{"formula": "hexagonal PbZnTe2", "sg": "P63mc", "xc": "PBE+D3(BJ)", "effective mass of electrons [m₀]": 0.27}
{"formula": "monoclinic GeSn3Si2N8", "sg": "Pm", "xc": "PBE", "effective mass of electrons [m₀]": 0.22}
{"formula": "monoclinic GaAl5PSb5", "sg": "Pm", "xc": "PBE", "effective mass of electrons [m₀]": 0.11}
{"formula": "rhombohedral AlGaZnO4", "sg": "R3m", "xc": "PBE", "effective mass of electrons [m₀]": 0.28}
{"formula": "MnSb2F12", "sg": "P-1", "case": "sheet, 2 layers", "xc": "r2SCAN+rVV10", "effective mass of electrons [m₀]": 0.73}
{"formula": "Ti2SnSi3O12", "sg": "P1", "xc": "r2SCAN+rVV10", "effective mass of electrons [m₀]": 1.20}
{"formula": "rhombohedral Al3BiO6", "sg": "R3", "xc": "SCAN", "effective mass of electrons [m₀]": 0.62}
{"formula": "monoclinic ZnCdV2O7", "sg": "C2", "xc": "PBE+U", "remark": "doubtful", "effective mass of electrons [m₀]": 2.08}
{"formula": "tetragonal aurous bromide", "sg": "P42/ncm", "case": "2D sheet, 3L", "xc": "MS2", "effective mass of electrons [m₀]": 0.72}
{"formula": "trigonal copper monoiodide", "sg": "P3m1", "case": "2D sheet, 4L", "xc": "PBE+D3(BJ)", "effective mass of electrons [m₀]": 0.27}
{"formula": "CdScInSe4", "sg": "P222", "xc": "LDA", "effective mass of electrons [m₀]": 0.23}
{"formula": "rhombohedral ScGeBiTe4", "sg": "R3m", "xc": "r²SCAN", "remark": "doubtful", "effective mass of electrons [m₀]": 0.84}
{"formula": "CdI2-type hafnium(IV) sulfide", "case": "2D sheet, layer number N = 1", "xc": "rev-vdW-DF2", "effective mass of electrons [m₀]": 0.40}
{"formula": "rhombohedral LiCa3MgB3N6", "sg": "R-3m", "xc": "LDA", "effective mass of electrons [m₀]": 0.40}
{"formula": "Mg4ZnO5", "sg": "Immm", "xc": "PBEsol", "effective mass of electrons [m₀]": 0.33}
{"formula": "rucklidgeite (PbBi2Te4)", "sg": "R-3m", "xc": "optB88-vdW", "effective mass of electrons [m₀]": 0.12}
{"formula": "diantimony trisulfide", "case": "2D sheet", "xc": "PBE", "effective mass of electrons [m₀]": 0.21}
{"formula": "cubic MgZnRh4O8", "sg": "F-43m", "xc": "LDA", "effective mass of electrons [m₀]": 0.52}
{"formula": "rhombohedral NaLiN2O6", "sg": "R-3", "xc": "PBE", "effective mass of electrons [m₀]": 2.93}
{"formula": "monoclinic HfSSe", "sg": "C2/m", "case": "2D sheet, 3L", "xc": "r2SCAN+D3(BJ)", "effective mass of electrons [m₀]": 0.49}
{"formula": "orthorhombic Y2Sc2Ga3N7", "sg": "Imm2", "xc": "PBEsol", "remark": "doubtful", "effective mass of electrons [m₀]": 0.61}
{"formula": "Zn4Si3GeN8", "sg": "P1", "xc": "PBE+D3(BJ)", "effective mass of electrons [m₀]": 0.31}
{"formula": "monoclinic Ag2SbPS6", "sg": "Cm", "xc": "PBE+D3(BJ)", "effective mass of electrons [m₀]": 1.04}
{"formula": "monoclinic Sn2Ge2S3Te", "sg": "Pm", "xc": "LDA", "effective mass of electrons [m₀]": 0.34}